Relaxed structures from a DFT study of interstitial N at the threading mixed (a+c) dislocation in GaN (P63mc)

They can include metastable forms and reference structures, such as a clean host or a free molecule. Learned potentials proposed many of the starting structures, and made any amorphous part.

The defect in the dipole's cell (Ga336N337, charge +1), relaxed in r2SCAN:
673
Lattice="19.2073 -19.3712 2.4399 18.9034 19.3712 -3.2153 0 0 10.3674" pbc="T T T"
N 21.729 9.214 -1.771
N 17.012 11.969 -1.82
N 23.362 11.995 -1.787
N 20.209 11.976 -1.736
N 15.619 14.812 -1.731
N 18.803 14.758 -1.623
N 21.965 14.762 -1.619
Ga 28.038 7.462 -1.522
Ga 13.716 10.122 -1.49
Ga 15.31 7.272 -1.353
Ga 26.458 10.171 -1.378
N 20.655 17.539 -1.412
N 17.482 17.565 -1.415
Ga 15.409 12.921 -1.253
Ga 26.609 4.725 -1.151
Ga 24.915 7.431 -1.212
Ga 16.926 10.097 -1.238
Ga 23.315 10.161 -1.177
Ga 24.957 12.923 -1.181
Ga 18.558 7.341 -1.127
Ga 21.761 7.391 -1.086
Ga 20.138 10.128 -1.131
Ga 18.622 12.891 -1.093
Ga 21.806 12.908 -1.073
Ga 23.494 4.662 -0.955
Ga 17.235 15.686 -0.959
Ga 20.325 4.615 -0.918
Ga 20.412 15.674 -0.913
Ga 28.563 2.083 -0.823
Ga 22.267 1.879 -0.653
Ga 25.411 1.946 -0.729
Ga 19.107 18.451 -0.695
Ga 35.346 0.958 -0.623
Ga 32.214 1.187 -0.614
Ga 19.117 1.829 -0.633
Ga 24.15 -0.866 -0.362
Ga 27.243 -0.744 -0.414
N 32.548 4.75 -0.4
N 7.083 4.656 -0.267
Ga 29.263 -3.543 -0.078
Ga 12.843 0.545 -0.127
Ga 34.156 3.75 -0.125
N 10.358 4.588 -0.093
Ga 26.076 -3.607 0.018
Ga 6.738 0.923 0.048
Ga 9.883 0.851 0.038
N 8.866 7.417 -0.039
Ga 3.578 0.927 0.061
N 10.538 10.233 0.147
Ga 16.772 -3.798 0.306
Ga 5.447 3.706 0.273
Ga 8.656 3.675 0.345
N 29.553 4.799 0.251
N 12.124 7.329 0.255
Ga 27.995 -6.366 0.385
N 31.686 -4.499 0.377
N 13.73 4.406 0.428
N 27.982 7.475 0.415
Ga 7.212 6.484 0.469
N 13.753 10.138 0.483
Ga 11.928 3.581 0.574
N 15.341 7.266 0.619
N 26.414 10.189 0.565
N 12.202 -4.77 0.719
Ga 31.179 4.061 0.711
Ga 10.428 6.423 0.666
N 24.894 7.423 0.733
N 16.941 10.105 0.727
N 15.423 12.94 0.719
Ga 15.393 -6.589 0.822
N 26.589 4.697 0.79
N 18.573 7.324 0.834
N 20.133 10.132 0.825
N 23.291 10.17 0.773
N 24.91 12.953 0.767
N 10.649 -7.436 0.875
Ga 31.383 -6.314 0.871
N 17.122 4.5 0.931
Ga 29.606 6.614 0.865
N 21.762 7.378 0.867
Ga 12.089 9.203 0.918
N 18.609 12.911 0.866
N 21.775 12.932 0.879
N 33.501 -1.708 1.02
N 20.351 4.582 1.041
N 23.508 4.634 0.994
Ga 13.677 6.287 1.048
Ga 28.024 9.282 1.048
N 17.217 15.724 1.002
N 20.372 15.71 1.042
N 28.632 2.014 1.116
N 7.564 -7.383 1.232
Ga 13.842 -4.057 1.18
N 25.457 1.902 1.226
Ga 15.309 9.144 1.233
Ga 13.775 11.977 1.165
Ga 12.28 -6.58 1.326
N 9.235 -4.661 1.265
Ga 33.195 -3.625 1.295
N 30.273 -0.535 1.341
N 35.35 1.013 1.337
N 32.226 1.304 1.31
N 15.995 1.645 1.347
N 19.147 1.784 1.325
N 22.303 1.844 1.302
Ga 26.502 6.542 1.295
Ga 24.889 9.255 1.335
N 19.067 18.494 1.259
Ga 28.182 3.841 1.38
Ga 16.962 6.389 1.419
Ga 18.535 9.187 1.426
Ga 16.987 11.957 1.398
Ga 23.362 11.995 1.448
Ga 10.699 -9.235 1.488
N 6.182 -4.602 1.5
N 27.278 -0.785 1.511
Ga 23.37 6.489 1.509
Ga 21.733 9.226 1.461
Ga 20.193 11.971 1.492
Ga 15.591 14.769 1.473
N 11.2 -1.979 1.561
N 21.042 -0.957 1.641
N 24.184 -0.903 1.59
Ga 15.58 3.518 1.581
Ga 20.194 6.449 1.55
Ga 18.774 14.737 1.6
Ga 21.943 14.748 1.612
N 8.066 -1.841 1.687
N 14.748 -1.362 1.697
N 17.877 -1.053 1.711
Ga 18.796 3.654 1.739
Ga 25.116 3.756 1.654
Ga 9.175 -6.498 1.775
Ga 10.836 -3.817 1.847
N 29.28 -3.47 1.807
N 4.913 -1.824 1.77
Ga 35.153 -0.88 1.756
Ga 32.099 -0.647 1.835
N 12.824 0.579 1.803
Ga 21.981 3.707 1.753
N 34.134 3.84 1.809
Ga 17.466 17.532 1.81
Ga 20.63 17.517 1.815
N 22.979 -3.701 1.922
Ga 27.109 1.078 1.938
N 19.842 -3.747 2.004
N 26.148 -3.641 1.962
N 9.897 0.894 1.989
N 3.602 0.951 2.016
N 6.762 0.951 2.002
Ga 23.931 0.969 2.01
Ga 30.335 1.42 1.968
N 23.069 -14.718 2.13
Ga 7.783 -3.7 2.137
Ga 17.648 0.835 2.095
Ga 20.777 0.918 2.06
Ga 33.835 1.985 2.131
N 19.893 -14.726 2.191
N 21.609 -6.488 2.176
N 24.803 -6.449 2.159
N 16.754 -3.882 2.242
Ga 28.941 -1.655 2.151
Ga 14.645 0.583 2.246
N 5.473 3.732 2.231
N 21.625 -11.981 2.27
N 24.828 -11.956 2.263
N 23.264 -9.222 2.26
N 26.49 -9.177 2.339
Ga 4.661 -3.683 2.266
Ga 25.816 -1.762 2.317
N 8.687 3.713 2.307
N 16.762 -14.682 2.374
N 18.463 -11.982 2.423
N 20.084 -9.254 2.351
N 18.463 -6.543 2.359
N 28.061 -6.364 2.353
Ga 19.522 -1.881 2.423
Ga 22.669 -1.83 2.355
Ga 12.87 -1.39 2.402
Ga 9.709 -0.993 2.388
N 7.237 6.506 2.429
Ga 19.619 -18.451 2.534
Ga 16.371 -2.036 2.524
Ga 3.367 -0.916 2.502
Ga 6.533 -0.92 2.459
N 11.96 3.61 2.532
N 31.067 3.763 2.529
N 16.931 -9.266 2.607
Ga 24.611 -4.574 2.644
N 10.464 6.446 2.633
Ga 21.477 -15.681 2.729
N 15.327 -11.952 2.737
Ga 21.453 -4.623 2.671
Ga 27.921 -4.426 2.721
Ga 11.561 1.71 2.721
Ga 8.387 1.83 2.735
Ga 2.051 1.85 2.741
Ga 5.219 1.861 2.721
Ga 18.333 -15.685 2.835
Ga 23.227 -7.366 2.835
N 15.336 -6.565 2.76
Ga 18.366 -4.688 2.844
Ga 32.68 4.689 2.844
N 29.545 6.553 2.799
Ga 20.059 -12.923 2.938
Ga 23.223 -12.901 2.858
Ga 21.692 -10.153 2.934
Ga 24.874 -10.112 2.919
Ga 20.077 -7.415 2.939
Ga 26.439 -7.298 2.907
N 31.416 -6.35 2.851
N 12.123 9.21 2.891
N 13.787 -9.245 2.998
N 13.725 -3.778 2.998
Ga 7.102 4.628 2.954
N 13.735 6.303 3.026
N 27.976 9.251 2.988
Ga 18.546 -10.173 3.108
Ga 28.09 -10.093 3.063
Ga 10.36 4.543 3.119
N 13.761 12.051 3.132
Ga 16.931 -12.904 3.166
N 12.204 -11.9 3.182
Ga 16.962 -7.448 3.223
Ga 29.692 -7.255 3.208
N 26.452 6.494 3.238
Ga 8.853 7.399 3.177
N 15.33 9.161 3.202
N 12.217 -6.526 3.265
Ga 15.31 -4.726 3.32
N 33.258 -3.563 3.281
N 28.097 3.743 3.32
N 24.863 9.236 3.281
Ga 15.411 -10.152 3.433
N 10.643 -9.206 3.429
N 16.986 6.376 3.383
N 18.547 9.187 3.386
N 21.727 9.215 3.413
Ga 10.496 10.215 3.362
N 16.998 11.979 3.364
N 20.203 11.979 3.448
N 23.36 11.996 3.397
N 15.555 14.818 3.438
N 15.531 3.525 3.524
Ga 29.684 4.762 3.469
N 20.187 6.427 3.506
N 23.341 6.456 3.458
Ga 12.081 7.304 3.465
Ga 13.825 -12.817 3.573
Ga 31.741 -4.632 3.645
N 25.059 3.702 3.599
N 18.784 14.759 3.558
N 21.958 14.763 3.564
Ga 13.84 -7.447 3.66
N 9.114 -6.459 3.718
N 35.13 -0.833 3.709
N 18.761 3.623 3.697
N 21.938 3.664 3.706
Ga 13.757 4.42 3.66
Ga 28.039 7.462 3.657
Ga 13.705 10.141 3.693
N 10.74 -3.734 3.781
N 32.099 -0.624 3.763
Ga 15.306 7.279 3.831
Ga 26.458 10.172 3.805
N 20.653 17.539 3.771
N 17.478 17.565 3.768
Ga 12.269 -10.108 3.856
N 27.065 1.027 3.897
N 30.276 1.295 3.917
Ga 16.922 10.103 3.946
Ga 15.396 12.928 3.944
Ga 12.352 -4.725 3.966
N 17.604 0.793 4.044
N 20.732 0.869 4.013
N 23.883 0.917 3.967
Ga 26.614 4.725 4.028
Ga 24.915 7.431 3.97
Ga 23.314 10.162 4.007
Ga 24.956 12.923 4.002
Ga 10.715 -7.413 4.12
N 7.715 -3.65 4.082
N 28.877 -1.725 4.092
N 33.809 2.058 4.09
Ga 17.078 4.553 4.144
Ga 18.557 7.344 4.056
Ga 21.761 7.391 4.097
Ga 20.136 10.129 4.052
Ga 18.617 12.891 4.092
Ga 21.804 12.909 4.111
N 4.606 -3.643 4.216
Ga 33.5 -1.751 4.243
N 14.608 0.553 4.178
Ga 23.497 4.661 4.227
Ga 17.222 15.691 4.226
N 22.629 -1.879 4.309
N 25.781 -1.814 4.274
N 12.818 -1.319 4.337
N 9.651 -0.94 4.347
Ga 20.326 4.616 4.265
Ga 20.405 15.674 4.27
N 19.477 -1.936 4.377
N 6.475 -0.872 4.414
Ga 25.427 1.943 4.445
Ga 28.605 2.085 4.356
N 19.635 -18.42 4.49
Ga 7.589 -7.38 4.473
Ga 9.264 -4.686 4.509
N 16.373 -2.114 4.473
N 3.316 -0.874 4.455
Ga 30.306 -0.61 4.523
Ga 32.166 1.208 4.543
Ga 19.121 1.829 4.55
Ga 22.275 1.879 4.529
Ga 19.106 18.449 4.49
N 21.418 -4.662 4.622
N 24.62 -4.605 4.6
Ga 35.336 0.953 4.554
Ga 15.974 1.72 4.57
N 21.495 -15.657 4.682
Ga 6.174 -4.616 4.737
Ga 27.311 -0.763 4.704
N 11.499 1.795 4.679
N 2 1.89 4.695
N 5.173 1.901 4.676
N 8.348 1.879 4.691
N 18.338 -15.652 4.785
N 23.235 -12.882 4.812
N 23.216 -7.377 4.791
N 18.296 -4.744 4.787
N 27.988 -4.449 4.754
Ga 11.148 -2.067 4.795
Ga 24.173 -0.866 4.819
N 32.605 4.815 4.776
N 20.054 -12.905 4.887
N 21.682 -10.148 4.886
N 24.887 -10.103 4.877
N 20.037 -7.433 4.886
N 26.461 -7.303 4.871
Ga 8.036 -1.874 4.914
Ga 14.723 -1.28 4.934
Ga 17.86 -0.99 4.933
Ga 21.023 -0.917 4.867
N 7.083 4.655 4.917
N 28.119 -10.088 5.031
Ga 4.886 -1.846 4.998
N 16.906 -12.877 5.108
N 18.514 -10.17 5.053
Ga 22.978 -3.665 5.14
Ga 26.199 -3.6 5.121
Ga 12.844 0.545 5.057
Ga 34.167 3.758 5.053
N 10.358 4.587 5.09
N 8.867 7.416 5.145
Ga 18.093 -17.517 5.246
N 16.896 -7.476 5.165
N 29.742 -7.258 5.186
Ga 19.837 -3.706 5.234
Ga 3.576 0.926 5.245
Ga 6.738 0.922 5.232
Ga 9.883 0.851 5.221
N 15.194 -4.816 5.256
N 10.537 10.239 5.337
Ga 19.951 -14.759 5.425
Ga 23.107 -14.744 5.359
N 15.358 -10.164 5.373
Ga 21.612 -6.459 5.407
Ga 24.795 -6.414 5.387
Ga 29.597 -3.351 5.374
N 29.529 4.837 5.413
N 12.124 7.329 5.439
N 13.765 -12.844 5.511
Ga 21.659 -11.989 5.502
Ga 24.84 -11.963 5.486
Ga 23.273 -9.207 5.488
Ga 28.047 -6.32 5.532
N 31.4 -4.384 5.499
Ga 16.78 -3.797 5.488
Ga 5.447 3.705 5.456
Ga 8.656 3.675 5.528
Ga 16.853 -14.722 5.617
Ga 20.115 -9.241 5.587
Ga 26.48 -9.166 5.55
N 13.766 -7.481 5.599
Ga 18.488 -6.511 5.599
N 13.73 4.406 5.612
N 27.973 7.489 5.597
Ga 18.523 -11.995 5.662
Ga 7.213 6.482 5.652
N 13.758 10.138 5.661
N 26.411 10.194 5.749
N 12.207 -10.136 5.795
Ga 16.985 -9.269 5.847
Ga 11.928 3.58 5.757
Ga 31.194 4.215 5.814
Ga 10.429 6.422 5.85
N 15.341 7.265 5.802
N 12.204 -4.768 5.903
N 24.892 7.425 5.916
N 16.942 10.105 5.91
N 15.432 12.946 5.91
Ga 15.405 -11.974 5.974
Ga 15.397 -6.587 6.005
Ga 31.323 -6.322 6.048
N 26.586 4.702 5.971
Ga 29.598 6.644 6.046
N 18.573 7.324 6.018
N 20.133 10.131 6.008
N 23.29 10.171 5.956
N 24.91 12.955 5.95
N 10.649 -7.434 6.058
N 17.122 4.5 6.114
N 21.761 7.378 6.05
Ga 12.092 9.205 6.101
N 18.614 12.911 6.05
N 21.777 12.932 6.063
Ga 13.848 -9.268 6.241
N 33.506 -1.673 6.199
N 20.352 4.583 6.224
N 23.506 4.637 6.177
Ga 13.678 6.287 6.232
Ga 28.021 9.292 6.233
N 17.247 15.728 6.181
N 20.382 15.711 6.223
N 30.377 -1.336 6.328
N 28.7 2.017 6.321
Ga 12.277 -11.928 6.424
N 7.563 -7.382 6.415
N 9.234 -4.661 6.448
Ga 13.845 -4.056 6.362
N 25.459 1.915 6.402
Ga 15.31 9.143 6.415
Ga 13.779 11.978 6.355
N 19.069 18.496 6.443
Ga 12.281 -6.579 6.509
Ga 33.21 -3.55 6.506
N 35.342 1.004 6.513
N 32.132 1.205 6.505
N 15.995 1.646 6.531
N 19.148 1.785 6.508
N 22.307 1.846 6.485
Ga 28.184 3.859 6.548
Ga 26.5 6.547 6.479
Ga 24.888 9.257 6.519
Ga 16.962 6.389 6.602
Ga 18.536 9.187 6.61
Ga 21.733 9.226 6.645
Ga 16.992 11.956 6.584
Ga 23.364 11.995 6.631
Ga 10.698 -9.233 6.67
N 6.18 -4.602 6.684
N 11.2 -1.979 6.744
N 27.27 -0.751 6.666
Ga 20.194 6.449 6.734
Ga 23.369 6.491 6.693
Ga 20.195 11.97 6.676
Ga 15.63 14.776 6.676
N 21.043 -0.953 6.823
N 24.189 -0.899 6.774
Ga 15.58 3.519 6.764
Ga 25.112 3.766 6.837
Ga 18.79 14.738 6.786
Ga 21.949 14.749 6.795
N 8.066 -1.841 6.87
N 14.749 -1.361 6.88
N 17.878 -1.051 6.894
Ga 35.153 -0.88 6.946
Ga 18.796 3.654 6.922
Ga 21.98 3.708 6.936
Ga 9.174 -6.497 6.959
Ga 10.836 -3.816 7.03
N 4.912 -1.824 6.953
Ga 32.021 -0.712 7.037
N 12.824 0.578 6.986
N 34.11 3.799 6.989
Ga 17.468 17.534 6.995
Ga 20.632 17.518 6.999
N 22.965 -3.694 7.095
N 26.108 -3.634 7.087
Ga 27.106 1.135 7.11
N 18.039 -17.468 7.201
N 19.84 -3.743 7.184
N 9.897 0.894 7.173
Ga 20.778 0.92 7.243
N 3.599 0.95 7.2
N 6.761 0.951 7.186
Ga 23.933 0.975 7.195
N 23.069 -14.72 7.313
N 24.804 -6.445 7.35
Ga 7.782 -3.7 7.32
Ga 17.648 0.836 7.278
Ga 30.477 1.908 7.29
Ga 33.815 1.933 7.293
N 19.895 -14.726 7.375
N 24.827 -11.962 7.444
N 23.265 -9.222 7.443
N 21.61 -6.485 7.359
N 16.754 -3.879 7.424
N 29.293 -3.794 7.425
Ga 4.658 -3.683 7.449
Ga 28.898 -1.285 7.429
Ga 14.645 0.583 7.429
N 5.471 3.731 7.414
N 21.627 -11.981 7.453
N 20.088 -9.251 7.534
N 26.486 -9.197 7.513
N 18.466 -6.538 7.542
N 28.042 -6.398 7.501
Ga 22.663 -1.824 7.537
Ga 25.801 -1.753 7.499
N 8.687 3.712 7.491
N 16.774 -14.674 7.561
N 18.47 -11.978 7.607
Ga 19.521 -1.878 7.606
Ga 12.871 -1.391 7.585
Ga 9.709 -0.993 7.571
Ga 6.532 -0.92 7.643
N 31.041 3.782 7.629
N 7.236 6.504 7.613
Ga 19.614 -18.453 7.717
Ga 16.371 -2.034 7.707
Ga 3.366 -0.916 7.686
N 11.96 3.609 7.715
N 16.939 -9.257 7.789
Ga 24.558 -4.569 7.819
N 10.464 6.443 7.816
Ga 21.477 -15.683 7.912
N 15.348 -11.928 7.917
N 15.339 -6.561 7.944
Ga 21.442 -4.621 7.854
Ga 11.561 1.71 7.905
Ga 2.048 1.849 7.925
Ga 8.387 1.829 7.918
Ga 5.217 1.86 7.904
Ga 18.337 -15.687 8.019
Ga 23.222 -12.904 8.041
Ga 23.222 -7.369 8.02
N 31.449 -6.349 8.017
Ga 18.365 -4.684 8.027
Ga 27.554 -4.579 7.971
Ga 32.689 4.658 8.04
N 29.546 6.546 7.983
Ga 20.061 -12.924 8.122
Ga 21.692 -10.154 8.118
Ga 24.869 -10.123 8.102
Ga 20.077 -7.414 8.123
Ga 26.424 -7.344 8.09
Ga 7.102 4.627 8.138
N 12.123 9.206 8.073
N 13.791 -9.238 8.182
N 13.725 -3.775 8.179
N 13.734 6.301 8.21
N 27.976 9.25 8.172
Ga 16.938 -12.898 8.349
Ga 18.549 -10.17 8.292
Ga 28.092 -10.096 8.25
Ga 10.359 4.542 8.302
N 13.789 12 8.323
N 12.211 -11.889 8.368
Ga 16.965 -7.441 8.407
Ga 29.714 -7.244 8.406
N 12.219 -6.523 8.448
N 30.092 -3.845 8.361
N 26.451 6.493 8.422
Ga 8.854 7.396 8.36
N 15.339 9.145 8.385
Ga 15.31 -4.722 8.503
N 33.352 -3.531 8.453
N 28.095 3.747 8.493
N 24.864 9.235 8.465
Ga 10.5 10.221 8.54
Ga 15.42 -10.136 8.618
N 10.642 -9.201 8.612
N 16.989 6.371 8.567
N 23.341 6.456 8.642
Ga 12.08 7.302 8.647
N 18.551 9.183 8.57
N 15.53 3.524 8.707
Ga 29.666 4.777 8.69
N 20.188 6.425 8.69
Ga 13.852 -12.77 8.761
Ga 13.841 -7.442 8.843
N 25.056 3.703 8.782
Ga 13.756 4.419 8.844
N 9.114 -6.457 8.902
Ga 31.833 -4.595 8.878
N 35.129 -0.825 8.9
N 18.76 3.622 8.88
N 21.936 3.664 8.89
Ga 12.271 -10.096 9.038
N 10.74 -3.732 8.965
N 32.053 -0.643 8.973
Ga 12.353 -4.722 9.149
N 23.871 0.918 9.149
N 27.037 1.023 9.063
N 30.281 1.348 9.105
N 17.601 0.793 9.228
N 20.725 0.868 9.196
N 33.822 2.048 9.243
Ga 10.716 -7.409 9.303
N 7.716 -3.649 9.265
N 28.841 -1.64 9.286
Ga 17.079 4.55 9.328
N 4.609 -3.642 9.399
N 25.753 -1.825 9.448
Ga 33.499 -1.753 9.431
N 14.606 0.553 9.361
N 22.611 -1.882 9.49
N 12.817 -1.319 9.52
N 9.651 -0.94 9.53
N 19.468 -1.937 9.56
N 3.317 -0.873 9.639
N 6.475 -0.872 9.598
N 19.629 -18.422 9.674
Ga 7.588 -7.377 9.657
Ga 9.265 -4.684 9.693
N 16.368 -2.115 9.657
N 21.39 -4.668 9.804
N 24.546 -4.613 9.777
Ga 30.284 -0.542 9.806
Ga 15.972 1.72 9.754
N 21.491 -15.659 9.866
Ga 6.176 -4.615 9.921
N 27.673 -4.581 9.872
N 11.498 1.796 9.863
N 2.002 1.892 9.878
N 5.174 1.902 9.859
N 8.348 1.88 9.875
N 18.331 -15.657 9.968
N 23.23 -12.887 9.996
N 23.2 -7.388 9.974
N 18.284 -4.748 9.971
Ga 11.147 -2.066 9.979
N 20.048 -12.909 10.071
N 21.676 -10.154 10.069
N 24.877 -10.117 10.061
N 20.028 -7.439 10.07
N 26.433 -7.345 10.054
Ga 8.036 -1.874 10.098
Ga 14.72 -1.28 10.118
Ga 17.854 -0.99 10.118
Ga 21.012 -0.916 10.053
N 18.507 -10.178 10.237
N 28.118 -10.09 10.217
Ga 4.887 -1.845 10.182
N 16.894 -12.893 10.292
N 16.89 -7.482 10.349
Ga 22.936 -3.668 10.336
Ga 18.087 -17.52 10.43
N 29.737 -7.234 10.376
N 15.188 -4.818 10.439
Ga 19.821 -3.708 10.421
Ga 23.104 -14.747 10.543
Ga 19.945 -14.763 10.61
N 15.352 -10.178 10.559
Ga 21.602 -6.464 10.591
Ga 24.776 -6.425 10.568
N 13.753 -12.876 10.701
Ga 21.654 -11.993 10.686
Ga 24.835 -11.971 10.672
Ga 23.266 -9.215 10.673
Ga 26.468 -9.187 10.744
Ga 16.837 -14.742 10.797
Ga 18.514 -12.004 10.846
Ga 20.109 -9.247 10.771
N 13.763 -7.485 10.783
Ga 18.482 -6.515 10.784
N 12.206 -10.142 10.977
Ga 16.979 -9.277 11.033
Ga 15.397 -11.988 11.165
Ga 13.846 -9.271 11.427
Ga 12.276 -11.931 11.612
N 18.044 -17.467 12.384
